Q: What does PBEsol on r2SCAN+rVV10 geometries give for a free-standing α-Al$_{2}$O$_{3}$(0001) thin film (corundum, R-3c, 7 cation layers) (2×2 surface cell of 78 Å² with 1 Sc on Al sites in the second cation layer from the surface, unterminated, Miller indices referred to a 4.8 × 4.8 × 13.0 Å cell) (remark: not checked against measurements)?
A: The solution energy (taking up bixbyite Sc2O3 and giving off corundum) is 0.964 eV per Sc and the change in vacuum-level offset upon doping (face nearer the dopants minus far face) is -0.10 eV.

Q: What does r2SCAN on r2SCAN+rVV10 geometries give for a freestanding (001)-oriented monoclinic HfO$_{2}$ (P21/c) thin film with a thickness of 6 cation layers (p(2×1), clean surfaces, 2 substitutional Sc at Hf sites with 1 O vacancy per 53 Å² cell, dopants in the middle of the film) (remark: not checked against measurements)?
A: The Sc solution energy with bixbyite Sc$_{2}$O$_{3}$ as source and monoclinic HfO$_{2}$ as sink is 0.772 eV per Sc and the magnitude of the dopant-induced change in the vacuum potential step across the slab is 0.48 eV.

Q: What does LDA on r2SCAN+rVV10 geometries give for a freestanding (-111)-oriented monoclinic ZrO$_{2}$ (P21/c) thin film with a thickness of 6 cation layers (Zr-site Sc doping in the outermost metal layer, 2 Sc and 1 vacant O site per 44 Å² of film, uncapped) (remark: not checked against measurements)?
A: The Sc solution energy with bixbyite Sc$_{2}$O$_{3}$ as source and monoclinic ZrO$_{2}$ as sink is 0.153 eV per Sc and the change in vacuum-level offset upon doping (face nearer the dopants minus far face) is -0.68 eV.

Task: estimate the one-shot HSE06 on r2SCAN+rVV10 orbitals and geometries result for a free-standing wurtzite (P6_3mc) AlN(0001) slab with 7 cation layers (2×2 surface cell, positive face with 3 OH⁻ added, negative face with 3 H⁺ added, 1 Sc replacing Al per 33 Å² cell, located in the positive face's outermost cation layer) (remark: not checked against measurements; includes a lasting rearrangement of the host).
Answer: solution energy (taking up rock-salt ScN and giving off wurtzite AlN) -0.599 eV per Sc